When the (100) surface of Sn₂AuPdSr [P4/nmm] (thickness t = 9.3 Å) is calculated with LDA, the average DOS within approximately ±0.2 eV of the Fermi level is 0.551 states/eV per atom.
We ran r2SCAN+SOC on the (112̄0) surface of Ga₄CuIr₂Sr [R3̄m] (thickness t = 10.6 Å) and found that its average DOS within approximately ±0.2 eV of the Fermi level is 0.450 states/eV per atom.
We ran MACE-MPA-0 (machine-learned potential) on CrNb₂TaN₂ [P4/nmm] and found that its V/N is 12.3 Å³ per atom.
When the (100) surface of Sn₃In [I4/mmm] (thickness t = 4.7 Å) is calculated with HISS, the theoretical band-gap energy is 0.00 eV.
We ran SOGGA on the (0001) surface of Sn₂Ti₆O [P3̄m1] (thickness t = 14.2 Å) (remark: doubtful: it includes the strain energy of another functional's geometry) and found that its specific surface energy is 2.09 J/m^2.
We ran SG4 on the (100) surface of LaNb2Al4 [I4/mmm] (3.5 Å film) and found that its electron work function is 4.27 eV.
We ran vdW-DF3-opt1 on a neutral Te-on-Se antisite in Pb₂SeTe [Pmmn] (32-atom supercell, elemental reference states) (remark: doubtful: it includes the strain energy of another functional's geometry) and found that its E_f is 0.32 eV.
When the (001) surface of Zr4CuSe4S4 [F-43m] (5.2 Å film) is calculated with HSEsol, the theoretical band-gap energy is 0.00 eV.
When the (11-20) surface of InAl3As3Sb [R3m] (10.4 Å film) is calculated with PBEsol, the ionization potential is 5.01 eV.
When a Ru dopant on an Ag site in AlAgTe₂ [I4̄2d] (25% Ru doping) is calculated with r2SCAN, the lattice parameter along the a axis is 6.375 Å, the c is 11.78 Å, the average bond length at the dopant site (4 nearest neighbors) is 2.588 Å and the change in cell volume per atom is -2.661 %.
When a neutral Ca-on-Ru antisite in CaRu2BGe2 [P4/mmm] (24-atom cell) is calculated with SCAN, the average DOS within approximately ±0.4 eV of the Fermi level is 0.290 states/eV per atom.
We ran r2SCAN+SOC on Cu substituting for Ag (4-fold site) in Ba2PdAg3Sb4 [P-4m2] (1 in 12) and found that its average DOS within approximately ±0.4 eV of the Fermi level is 0.406 states/eV per atom.
We ran LAK on Tl3AgH4 [Imm2] (remark: doubtful: it includes the strain energy of another functional's geometry) and found that its formation energy per atom is 0.23 eV per atom.
We ran HSE12s+SOC on the (101) surface of Cu₄Ni₂Y [I4/mmm] (thickness t = 7.6 Å) and found that its average DOS within approximately ±0.2 eV of the Fermi level is 0.401 states/eV per atom.
When the (110) surface of Cu₃Ag₂ [P4/nmm] (thickness t = 8.1 Å) is calculated with HSE06 (remark: doubtful: it includes the strain energy of another functional's geometry), the specific surface energy is 1.05 J/m^2.
When As substituting for P in RbKAuP [Ama2] (1 in 8) is calculated with TM, the theoretical largest eigenvalue gap in the neighborhood of the Fermi level is 1.003 eV and the theoretical energy of the lowest unoccupied state relative to the highest occupied state is 1.003 eV.
We ran MACE-MPA-0 (machine-learned potential) on Al₈GaIn₃Y₄ [I4/mmm] and found that its compression modulus is 64 GPa.
We ran r2SCAN on a Re dopant on a Si site in orthorhombic BeSiN₂ (site fraction 1/8) (remark: doubtful: two programs disagree under PBEsol) and found that its maximum local spin moment is 0.486 μ_B.
We ran PBEsol on the (100) surface of InAg₂ [Pnma] (thickness t = 11.9 Å) and found that its theoretical band-gap energy is 0.00 eV.
We ran PBEsol on PdPtSi [Cm] and found that its lattice parameter along the a axis is 6.471 Å, its length of lattice vector b is 11.20 Å and its c is 3.498 Å.
We ran PBEsol on a B dopant on a Be site in behoite (BeH₂O₂) (site fraction 1/8) (remark: doubtful: the cell isn't fully relaxed) and found that its substitutional energy is 4.23 eV.
We ran HSE06 on a neutral N vacancy in AuTi₃N [Pm3̄m] (calculated in a cell of 35 atoms) and found that its cell spin magnetic moment is 7.66 μ_B and its maximum local spin moment is 0.871 μ_B.
When the (110) surface of Hf₂Sc₂N₃ [C2/m] (thickness t = 9.1 Å) is calculated with HISS, the average DOS within approximately ±0.2 eV of the Fermi level is 0.422 states/eV per atom.
When the (100) surface of SrSeO₃ [P2₁/m] (thickness t = 4.2 Å) is calculated with r2SCAN, the CBM depth below vacuum is 1.29 eV.